RPBE ΔSCF on r²SCAN+rVV10 geometries gives a C atom (in C2H5N; bonded to 2 H and N, and to 2 Co of the surface) of the adsorbed product of the step NMe2* → MeN=CH2* + H* (earlier: NMe2 is adsorbed alone) on bare Co(0001) (coverage 1.19 per nm²) (remark: not checked against measurements; the product may have lower forms) a core-level C 1s binding-energy shift (relative to C bonded to 3 H and N in gaseous HNMe2, after adding the adsorbate-free surface's work function) of -1.68 eV.

HSE06 on r²SCAN geometries gives a Zn atom (bonded to 4 O; 2.82 Å from the defect) at interstitial H (charge -1; as a hydroxyl; nearest metals Ga at 2.4 Å, Zn at 2.5 Å, In at 2.6 Å, Zn at 2.8 Å and Zn at 2.8 Å) in amorphous In-Ga-Zn oxide (In:Ga:Zn = 1:3:2) (remark: such values missed their lab check; a learned potential made the glass; metals trap two of the electrons, and in HSE06 such forms are almost never as stable as charge +1) a ⁶⁷Zn quadrupole coupling C_Q (eQV_zz/h) of 36.7 MHz.

DFT-HSE06 predicts that Ca on Y's site next to a vacancy of O in cubic Y2O3 [Ia-3] (in its lowest form at each charge) (remark: the supercell may bias an open shell's anisotropy; not checked against measurements) has a change in defect formation energy at -1.5% volumetric strain under hydrostatic deformation, charge state 0 of 32 meV, a change in defect formation energy at +1.5% volumetric strain under hydrostatic deformation, charge state 0 of -41 meV, a formation energy relative to the unstrained crystal at -2% biaxial strain in the (001) plane, most stable orientation, defect charge 0 of 15 meV, a formation energy relative to the unstrained crystal at +2% biaxial strain in the (001) plane, most stable orientation, defect charge 0 of -88 meV, a change in defect formation energy at -1% strain under uniaxial stress along [110] for charge state 0, most favorable orientation of 2 meV and a change in defect formation energy at +1% strain under uniaxial stress along [110] for charge state 0, most favorable orientation of -17 meV.

PBEsol on HSE06 geometries gives the titanium interstitial in zinc-blende GaAs (charge +1, spin 3/2, about Td symmetry, nucleus: Ti with 4 Ga at 2.63 Å and 6 As at 2.85 Å, part of the defect and with the most spin) a net unpaired spin inside the atomic Voronoi polyhedron of 1.830 electrons.

r²SCAN on r²SCAN+rVV10 geometries gives a surface Al atom (bonded to 3 N, and to O of the adsorbate; 0.1 Å above the adsorbate-free surface's top heavy atom) beside intact adsorbed hexafluoroacetylacetone (enol) on pristine AlN(10-10) (at a coverage of 1.08/nm²) (remark: at best metastable, as a reacted form is lower) a ground-state partial charge on Al from Bader analysis of 2.43 e and a final-state Bader charge of Al, including the core-hole charge of 2.74 e.

harmonic transition-state theory on optB88-vdW//rev-vdW-DF2 predicts that the reaction Co(Me-amd)2* → Co(CH3NC(CH3)NCH2)(Me-amd)* + H* on Co/Si-terminated CoSi(100) precovered with 2.6 Me-amd per nm² (1.56 nm² cell, Me-amd: N,N'-dimethylacetamidinate) (remark: the same calculation in rev-vdW-DF2 missed its lab check on clean surfaces' barriers; the surface itself rearranges; the layer rearranges into a higher form than its reference, and a lower one may exist; may be too fast, as any rise to the separated fragments isn't counted) has a log₁₀ of the forward rate constant kf (s⁻¹) at 200 °C of 8.9, a log₁₀ of the forward rate constant kf (s⁻¹) at 300 °C of 9.9 and a log₁₀ of the forward rate constant kf (s⁻¹) at 400 °C of 10.6.

rev-vdW-DF2 predicts that the band of the antisymmetric C-H stretch of CH3 bonded to C (the lower in wavenumber of 2 such; 4 modes per cell) at the reacting site after the step Si-H* + Ir(acac)3 → Si-Ir(acac)2* + Hacac on Si(100)-(2×1), with one H on each dimer atom (1.2 nm² cell) (remark: the product may have lower forms) has a d_avg of the bonds involved in the stretching mode of 1.102 Å.

DFT-r2SCAN predicts that a Ga atom (bonded to 4 O at 1.84 to 1.89 Å) in amorphous In-Ga oxide (In:Ga = 1:1) (defect-free, quenched sample 7) (remark: such values missed their lab check; a learned potential made the glass) has a quadrupole interaction constant C_Q of the ⁷¹Ga nucleus of 15.5 MHz and a ηQ of 0.37.

r²SCAN+rVV10 gives the reaction MoCl5 → MoCl4* + Cl* (dissociative adsorption) on clean Ir(111) (1.02 nm² slab cell) a ZPE(TS) − ZPE(adsorbed state) of -0.01 eV, a ZPE correction to the transition state energy, referenced to the separated reactants of 0.02 eV, a ZPE correction to the adsorption energy of the unreacted adsorbed state of 0.03 eV and a change in zero-point energy from the separated reactants to the product of 0.02 eV.

DFT-HSE06 gives Pca2_1 ZrO2:Sr with 3.12% Sr on the cation sublattice and 1.56% compensating plus 1.56% uncompensated V_O on the O sublattice (fully relaxed, single Zr31SrO62 SQS) (remark: not checked against measurements) a ⟨ε^S⟩, static relative permittivity of 25.3, an average high-frequency dielectric constant ε∞ of 4.79, an ε11^S (static, a = long axis) of 21.4, a b-axis static k value at fixed strain of 26.4 and a static dielectric constant along the polar c axis at fixed strain of 28.0.

r²SCAN+rVV10 predicts that the etch step (*N)SiCl3 + Cl2(g) → *NCl + SiCl4(g) (Cl2 breaking the last Si-N back bond; once the site has reacted with 2 HCl) on (0001)-oriented β-Si3N4 capped with Cl and NH at respective areal densities of 6.0 and 6.0 per nm² (periodic slab with a lateral area of 1.50 nm²) (remark: this method missed its lab check on barriers; a lower path may exist; includes the strain of a crowded layer) has a forward barrier from the adsorbed state of 2.02 eV, a ΔE‡ measured from the separated reactants of 1.80 eV, a ΔE‡_rev (adsorbed products → TS) of 2.99 eV and an overall Ea (max. rise from any state to a later one, incl. desorption) of 2.02 eV.

PBE0-D3(BJ)/SMD//B3LYP-D4 predicts that Si(OH)3–CH3 + HF2⁻(aq) (Si–C cleavage, low-k SiCOH cluster model) (explicit solvation by 4 further H2O, 1 mol dm⁻³ etchant, by an associative mechanism) (remark: this method missed its lab check) has a G_rel of the reactant complex (RC) at 25 °C, with the infinitely separated reactants set to zero of 4.7 kJ mol⁻¹, a G_rel of the 1st TS (forming Si–F bond, 25 °C, zero at separated reactants) of 68.6 kJ mol⁻¹, a ΔG of the adduct intermediate with respect to the separate reactants at 25 °C of 49.0 kJ mol⁻¹, a ΔG of TS2 vs. separated reactants (Si–C cleavage + H transfer, 25 °C) of 154.6 kJ mol⁻¹ and a ΔGPC relative to isolated reactants (T = 25 °C) of -90.8 kJ mol⁻¹.

RPBE-D3(0) on r²SCAN+rVV10 geometries gives one F atom on free-standing graphene with a six-atom hole (one ring) whose 6 rim atoms are replaced by N (remark: r2SCAN+rVV10 missed the one such barrier measured; partly strain, at r2SCAN+rVV10's lattice constant) an energy barrier for passing through the sheet from the landing site of 0.59 eV, a transition-state energy for permeation relative to the free atom of -0.90 eV, a transition-state energy for passing through the sheet, relative to ½ F2 of 0.07 eV and a transition-state energy for passing through, relative to an adatom on the pristine sheet of 0.63 eV.

r²SCAN+rVV10 predicts that the etch step (*Ge)GeBr3 + HBr(g) → *GeH + GeBr4(g) (HBr breaking the last Ge-Ge back bond; once the site has reacted with 2 Br2) on bromine-passivated Ge(100)-2×1 surface with one bromine atom on each dimer atom (periodic slab with a lateral area of 1.28 nm²) (remark: includes the strain of a crowded layer; other bonds change too; the saddle covers only a later part of the step) has a dipole change Δμ per cell along the outward surface normal (TS minus starting surface) of 0.18 e Å, a Hirshfeld charge at the saddle point on the Br atom taking part in the reaction of -0.09 e and a Hirshfeld charge at the saddle point on the H atom taking part in the reaction of -0.02 e.

LC-ωPBE-D3(BJ)/SMD//B3LYP-D4 gives the oxidation of the Ge-Ge bond in the Ge(OH)3-GeH3 cluster (a model for germanium) by CH3C(O)OOH in the presence of HF in aqueous medium (+3 explicit H2O, [preassociated etchant] = 1 M, stepwise oxidation) (remark: this method missed its lab check; the change with temperature is unreliable; ωB97M-V's barriers for Ge and SiGe are far above those from measured etch rates) a log10(k_Eyring/s⁻¹) per bond at 80 °C with 1 mol/L pre-associated etchant of -7.0.

optB88-vdW//rev-vdW-DF2 predicts that adsorbed Rh(acac)(CO)2 → adsorbed Rh(CO)2 + adsorbed acac on Rh(211) pre-covered by NH at 7.9 nm⁻² (1.78 nm² cell, acac: acetylacetonate) (remark: the same calculation in rev-vdW-DF2 missed its lab check on clean surfaces' barriers; DFT didn't follow the whole path) has a reaction barrier measured from the adsorbed reactant of 1.34 eV and a transition-state level on the energy profile, with the gas-phase reactant as zero of -0.72 eV.

PBEsol ΔSCF on r²SCAN+rVV10 geometries predicts that an N atom (bonded to 2 C and Hf, and to Si of the surface; one of 2 alike) of intact adsorbed Hf(NMe2)4 on bare Pnma-NiSi(010) (shortest cell edge along b) (at a coverage of 0.44/nm²) (remark: not checked against measurements; the thin slab distorts; the surface is metastable, as it has a lower form; partly dissociated, with a bond stretched by over 18%) has a N 1s core-level shift relative to N bonded to 2 C and Hf in gas-phase Hf(NMe2)4 (adsorbate-free surface's work function added) of 0.79 eV.

DFT-HSE06 gives Rh on Al's site in α-Al2O3 [R-3c] (charge -3, spin 1/2, about C1 symmetry, nucleus: O with 3 Al at 1.79 to 1.86 Å and 1 Rh at 2.12 Å, 2.12 Å from the atom with the most spin) (remark: this charge is never the stable one) a ¹⁷O A-tensor eigenvalue of smallest magnitude of -31.5 MHz, an intermediate-magnitude principal value of the ¹⁷O hyperfine tensor of -31.8 MHz, a ¹⁷O A-tensor eigenvalue of largest magnitude of -60.8 MHz and a core spin-polarisation contribution to A_iso(¹⁷O) of 6.76 MHz.

HSE06 ΔSCF on r²SCAN+rVV10 geometries predicts that a C atom (in a molecule with no bond to the surface; bonded to H, 2 C and Ru; one of 8 alike) of intact adsorbed Ru(EtCp)2 on non-crystalline HfO2 carrying 6.7 OH per nm² of surface (at a coverage of 0.84/nm²) (remark: its lab check passed, but had no case like this; one small patch, and a learned potential made the glass) has a C 1s binding energy (referenced to the vacuum level of the adsorbate-free surface, calibrated to one measured line) of 289.25 eV.

DFT-r2SCAN gives a Zn atom (bonded to 3 O at 1.87 to 1.95 Å) in amorphous gallium-zinc oxide (1:2 Ga:Zn) (undefected host, quenched structure no. 4) (remark: such values missed their lab check; a learned potential made the glass) a ⁶⁷Zn quadrupole coupling C_Q (eQV_zz/h) of 48.4 MHz and a ηQ of 0.53.

r²SCAN+rVV10 gives one H2 molecule in amorphous La2Si2O7 (at one cell's bottleneck, in a ring of 3 La, 2 Si and 5 O atoms, centred 1.97 Å from the nearest atom of the undisturbed glass, closest contact H to O 1.99 Å) (remark: a learned potential made the glass; bonds of the glass change; the barrier is only a lower bound for its path; a lower path may be missing) a length of the diffusive jump over the energy barrier of 1.3 Å, a largest net atomic displacement in the glass network on barrier crossing of 2.0 Å, an Em of that single hop from its higher-energy site (coarser settings) of 0.24 eV and an activation energy for that single hop out of the deeper well (coarser computational settings) of 0.47 eV.

DFT-r2SCAN predicts that an added Pd atom in CoSi2 [Fm-3m] (having taken the site of one Co, which it pushed off) has a q_Bader(Pd) of -1.48 e, a Pd magnetic moment of 0 μ_B, a trace of the relaxation volume tensor of 11.0 Å^3 and a minimum Pd-Si distance of 2.44 Å.

DFT-r2SCAN gives W interstitial in a-Si4O5N2 (defect charge 0, ensemble average over cells) (remark: a learned potential made the glass; an electronic state is unsure) a Bader atomic charge of W at the TS of the hop of 0.47 e, a transition-state total magnetic moment for migration of 4 μ_B, a minimum W–neighbour separation at the saddle point of the migration path of 2.20 Å and a transition-state strain energy of the glass matrix for migration of 1.84 eV.

rev-vdW-DF2 predicts that atomic hydrogen on the silicon-terminated (112) face of tetragonal WSi2 precovered with iodine at 6.4 atoms/nm² (simulation cell of 1.24 nm² in the surface plane) (remark: the surface itself rearranges) has a shortest H-W distance (adsorbate H, surface W) of 1.75 Å.

PBEsol ΔSCF on r²SCAN+rVV10 geometries predicts that a C atom (in CO; bonded to O, and to 4 Cu of the surface) of reacted Mo(CO)6 (split into C5MoO5 (on Cu) and CO (on Cu)) on clean Cu(100) (at a coverage of 0.99/nm²) (remark: its lab check passed, but had no case like this; other products may be lower) has a BE(C 1s) relative to the Fermi edge with single-line experimental calibration of 285.58 eV.

DFT-r2SCAN gives 4H-SiC (P63mc) with Bi on 1.56% of the C sites (7.6×10²⁰ cm⁻³) (periodic array of neutral dopants, site beside 4 Si (hexagonal), at the undoped r2SCAN lattice, site symmetry 3m, no spin-orbit coupling) (remark: not checked against measurements; another form is close in energy, and other methods may prefer it; the valence band edge is ill-defined) a theoretical mean energy of the Bi p in-gap level relative to the valence band maximum of 0.19 eV, a theoretical lower bound of the Bi p defect band in the gap, referenced to the VB edge of -0.09 eV, a theoretical bismuth p gap-level top above the VBM of 0.52 eV, an in-gap Bi p-level filling of 100 % and a fraction of the Bi p level in the band gap residing on Bi of 28 %.

r²SCAN+rVV10 predicts that a single Ta adatom on bare GaN(10-10) (remark: the adatom is metastable, as it's lower once it enters or rearranges the surface) has a minimum adatom–N distance in the ground-state adsorption geometry of 1.92 Å, a had at the global-minimum site (zero at the clean surface's outermost atom) of 1.23 Å, a Bader charge in the ground-state adsorption site of 1.57 e and a magnitude of the adatom's Hirshfeld magnetic moment (spin only) at the lowest-energy site of 0.87 μ_B.

HISS gives a complex of a lithium-for-zinc substitution and a nitrogen-for-oxygen substitution in InGaZnO4 [#10] (cation-ordered model, O sublattice site surrounded by 2 Ga + 2 Zn at 2.03 Å on average, spin moment 0 μB at charge 0 and 1 μB at charge -1, higher-energy local minimum at charge 0) (remark: one charge is never the lowest (negative U); a lower electronic state was found; such values missed their lab check) a Franck–Condon shift dFC in charge state 0, from the geometry of charge state -1 of 0.84 eV, a Huang-Rhys parameter for charge state 0, from the relaxed geometry of charge state -1 of 21, an effective phonon energy ħΩ in charge state 0, along the 0/-1 configuration coordinate of 33 meV, a Franck–Condon shift dFC in charge state -1, from the geometry of charge state 0 of 0.99 eV, a Huang-Rhys parameter for charge state -1, from the relaxed geometry of charge state 0 of 23 and an effective phonon energy ħΩ in charge state -1, along the 0/-1 configuration coordinate of 37 meV.

r²SCAN ΔSCF on r²SCAN+rVV10 geometries gives a Cl atom (bonded to Si, and to Ru of the surface; one of 2 alike) of intact adsorbed SiMe2Cl2 on bare Ru(0001) (coverage 0.99 per nm²) (remark: its lab check passed, but had no case like this; at best metastable, as a reacted form is lower) a BE(Cl 2p3/2) relative to the Fermi edge with single-line experimental calibration of 200.37 eV.

PBEsol on r²SCAN+rVV10 geometries gives a ferroelectric Pca2_1 HfO2(001) film sandwiched between Ag(111) electrodes under short-circuit conditions (MFM stack with abrupt interfaces, single-domain FE of 8 cation layers, FCC silver strained to the FE lattice, P counted from nonpolar cubic fluorite) (remark: not checked against measurements) an out-of-plane electric field in the film (negative when opposite to the polarization) of -0.4 MV/cm.

HISS gives an O vacancy with added 2 F near the interface of SiO2 on Si(001) (model 3) (0.3 Å into the Si from interface 1) (remark: one site in one model; includes a wider rearrangement of the stack; not checked against measurements) a passivation reaction energy ΔEr (products minus reactants, F2 molecules as the atom reservoir, EF at mid-gap of Si) of -8.41 eV and a passivation reaction energy (negative if exothermic) from 2 HF, releasing H2 (Fermi level at mid-gap of Si) of -2.33 eV.

LAK with a full core hole on r²SCAN geometries predicts that an O atom (neighbours Ga at 1.89 Å (which has 5 O), In at 2.07 Å (5 O), In at 2.13 Å (6 O)) in amorphous In-Ga-Zn-O (In:Ga:Zn = 2:1:3) (quenched sample no. 4, free of defects, convolved with a 1 eV broadening function, energies calibrated on the observed peak of ZnO) (remark: not checked against measurements; a learned potential made the glass) has a X-ray absorption cross-section σ at O K-edge peak 1 of 2 of 1.07 Mb and an O K-edge XAS intensity at the top of peak 2 of 2 (as a cross section) of 0.80 Mb.